First-principles data

trigonal Al₂BiTe₂ [P3̄m1], temperature: 300 by Boltzmann equation in PET-MAD (on a structure that the potential relaxed and DFT didn't) → phonon mean-free-path at a normalised accumulated thermal conductivity of 0.5 at 300 K (Peierls–Boltzmann equation, ML interatomic potential) 55.9 nm
LiLaOI2 [P4/nmm], temperature: 300 by Boltzmann equation in PET-MAD, on a structure that the potential relaxed and DFT didn't → phonon mean-free-path at a normalised accumulated thermal conductivity of 0.5 at 300 K (Peierls–Boltzmann equation, ML interatomic potential) 10.3 nm
orthorhombic Cu₂Si₂Te₅ [Imm2], temperature: 300, grain: 50 by Boltzmann equation in PET-MAD (on a structure that the potential relaxed and DFT didn't) → phonon mean-free-path at a normalised accumulated thermal conductivity of 0.5 at 300 K (Peierls–Boltzmann equation, ML interatomic potential) 62.9 nm, orientationally averaged lattice thermal conductivity κ_lat with grain-boundary scattering (d = 50 nm, T = 300 K, ML potential, BTE) 2.6 W/m·K
orthorhombic S₄SrTa₂ [Imm2], temperature: 300 by Boltzmann equation in PET-MAD (on a structure that the potential relaxed and DFT didn't) → phonon mean-free-path at a normalised accumulated thermal conductivity of 0.5 at 300 K (Peierls–Boltzmann equation, ML interatomic potential) 44.4 nm
orthorhombic GaSScSe₂ [Pmn2₁], temperature: 300 by Boltzmann equation in PET-OMAD (on a structure that the potential relaxed and DFT didn't) → phonon mean-free-path at a normalised accumulated thermal conductivity of 0.5 at 300 K (Peierls–Boltzmann equation, ML interatomic potential) 34.0 nm
3R-CuO₂Rh, temperature: 300 by Boltzmann equation in PET-MAD (on a structure that the potential relaxed and DFT didn't) → phonon mean-free-path at a normalised accumulated thermal conductivity of 0.5 at 300 K (Peierls–Boltzmann equation, ML interatomic potential) 54.2 nm
alpha-PbO2-type magnesium fluoride, temperature: 300 by Boltzmann equation in PET-MAD (on a structure that the potential relaxed and DFT didn't) → phonon mean-free-path at a normalised accumulated thermal conductivity of 0.5 at 300 K (Peierls–Boltzmann equation, ML interatomic potential) 19.2 nm
trigonal Al₄GaN₅ [P3m1], temperature: 300 by Boltzmann equation in PET-MAD (on a structure that the potential relaxed and DFT didn't) → phonon mean-free-path at a normalised accumulated thermal conductivity of 0.5 at 300 K (Peierls–Boltzmann equation, ML interatomic potential) 154.0 nm
monoclinic GaO₃Sc [C2/m], temperature: 300 by Boltzmann equation in PET-MAD (on a structure that the potential relaxed and DFT didn't) → phonon mean-free-path at a normalised accumulated thermal conductivity of 0.5 at 300 K (Peierls–Boltzmann equation, ML interatomic potential) 51.5 nm
tetragonal CeCl₂Lu₂O₄ [I4/mmm], temperature: 300 by Boltzmann equation in PET-OMat (on a structure that the potential relaxed and DFT didn't) → phonon mean-free-path at a normalised accumulated thermal conductivity of 0.5 at 300 K (Peierls–Boltzmann equation, ML interatomic potential) 3.1 nm
tetragonal La₂O₂Se (lanthanum oxyselenide) [I4/mmm], temperature: 300 by Boltzmann equation in PET-MAD (on a structure that the potential relaxed and DFT didn't) → phonon mean-free-path at a normalised accumulated thermal conductivity of 0.5 at 300 K (Peierls–Boltzmann equation, ML interatomic potential) 21.7 nm
LiLaF4 [I41/a], temperature: 300 by Boltzmann equation in PET-MAD (on a structure that the potential relaxed and DFT didn't) → phonon mean-free-path at a normalised accumulated thermal conductivity of 0.5 at 300 K (Peierls–Boltzmann equation, ML interatomic potential) 27.7 nm
ilmenite-type calcium stannate, temperature: 300 by Boltzmann equation in PET-MAD (on a structure that the potential relaxed and DFT didn't) → phonon mean-free-path at a normalised accumulated thermal conductivity of 0.5 at 300 K (Peierls–Boltzmann equation, ML interatomic potential) 62.7 nm
tetragonal HgO₈V₂Zr [I4̄m2], temperature: 300 by Boltzmann equation in PET-OMat (on a structure that the potential relaxed and DFT didn't) → phonon mean-free-path at a normalised accumulated thermal conductivity of 0.5 at 300 K (Peierls–Boltzmann equation, ML interatomic potential) 7.8 nm
rhombohedral Ba₂HgO₃ [R3̄m], temperature: 300 by Boltzmann equation in PET-MAD (on a structure that the potential relaxed and DFT didn't) → phonon mean-free-path at a normalised accumulated thermal conductivity of 0.5 at 300 K (Peierls–Boltzmann equation, ML interatomic potential) 13.5 nm
tetragonal O₈SrV₂Zr [I4̄], temperature: 300 by Boltzmann equation in PET-OMat (on a structure that the potential relaxed and DFT didn't) → phonon mean-free-path at a normalised accumulated thermal conductivity of 0.5 at 300 K (Peierls–Boltzmann equation, ML interatomic potential) 4.3 nm
tetragonal AlCu₂GaS₄ [I4̄], temperature: 300 by Boltzmann equation in PET-MAD (on a structure that the potential relaxed and DFT didn't) → phonon mean-free-path at a normalised accumulated thermal conductivity of 0.5 at 300 K (Peierls–Boltzmann equation, ML interatomic potential) 193.9 nm
Zr2SnO6 [P-31m], temperature: 300 by Boltzmann equation in PET-OMAD (on a structure that the potential relaxed and DFT didn't) → phonon mean-free-path at a normalised accumulated thermal conductivity of 0.5 at 300 K (Peierls–Boltzmann equation, ML interatomic potential) 29.6 nm
monoclinic CdNa₂O₄Sn [P2/m], temperature: 300 by Boltzmann equation in PET-MAD (on a structure that the potential relaxed and DFT didn't) → phonon mean-free-path at a normalised accumulated thermal conductivity of 0.5 at 300 K (Peierls–Boltzmann equation, ML interatomic potential) 12.0 nm
trigonal HgLa₂O₄ [P3̄m1], temperature: 300 by Boltzmann equation in PET-MAD (on a structure that the potential relaxed and DFT didn't) → phonon mean-free-path at a normalised accumulated thermal conductivity of 0.5 at 300 K (Peierls–Boltzmann equation, ML interatomic potential) 82.6 nm
marcasite-type osmium diphosphide, temperature: 300 by Boltzmann equation in PET-OMAD (on a structure that the potential relaxed and DFT didn't) → phonon mean-free-path at a normalised accumulated thermal conductivity of 0.5 at 300 K (Peierls–Boltzmann equation, ML interatomic potential) 133.7 nm
Zn2Ga2TaN5 [Imm2], temperature: 300, grain: 20 by Boltzmann equation in PET-OMAD (on a structure that the potential relaxed and DFT didn't) → phonon mean-free-path at a normalised accumulated thermal conductivity of 0.5 at 300 K (Peierls–Boltzmann equation, ML interatomic potential) 149.6 nm, orientationally averaged lattice thermal conductivity κ_lat with grain-boundary scattering (d = 20 nm, T = 300 K, ML potential, BTE) 6.9 W/m·K
monoclinic FeSSe [P2₁/c], temperature: 300, grain: 50 by Boltzmann equation in PET-MAD (on a structure that the potential relaxed and DFT didn't) → phonon mean-free-path at a normalised accumulated thermal conductivity of 0.5 at 300 K (Peierls–Boltzmann equation, ML interatomic potential) 64.7 nm, orientationally averaged lattice thermal conductivity κ_lat with grain-boundary scattering (d = 50 nm, T = 300 K, ML potential, BTE) 9.9 W/m·K
CdZrV2O8 [I-4], temperature: 300 by Boltzmann equation in PET-OMat (on a structure that the potential relaxed and DFT didn't) → phonon mean-free-path at a normalised accumulated thermal conductivity of 0.5 at 300 K (Peierls–Boltzmann equation, ML interatomic potential) 7.4 nm